We ran MACE-MPA-0+D3(BJ) (machine-learned potential) on the (0001) facet of A-type lanthanum sesquioxide (12.1 Å thick film) and found that its E_surf is 0.97 J m⁻². When the (10-11) facet of tetraindium tritelluride (space group R-3m) (11.1 Å thick film) is calculated with PET-OMAD-S (machine-learned potential), the E_surf is 0.35 J m⁻². When the (010) surface of CaZrSi2 (space group Amm2) (8.2 Å film) is calculated with r²SCAN (remark: doubtful: it includes the strain energy of another functional's geometry), the E_surf is 1.61 J m⁻². We ran PET-OMat-S (machine-learned potential) on the (100) facet of TaNiAl₂ (space group I-4m2) (3.8 Å thick film) and found that its E_surf is 1.66 J m⁻². We ran GGA-PBEsol on the (001) facet of δ′-dititanium nitride (space group I4₁/amd) (8.8 Å thick film) and found that its E_surf is 2.16 J m⁻². We ran GGA-PBEsol on the (0001) facet of Ru₃Ga (space group P6₃/mmc) (8.6 Å thick film) and found that its E_surf is 1.95 J m⁻². When the (010) facet of monoclinic caustic soda (6.8 Å thick film) is calculated with GGA-PBEsol, the E_surf is 0.42 J m⁻². We ran PBE+D3(BJ) on the (11-20) facet of GaInN₂ (space group R-3m) (6.3 Å thick film) (remark: doubtful: it includes the strain energy of another functional's geometry) and found that its E_surf is 1.74 J m⁻².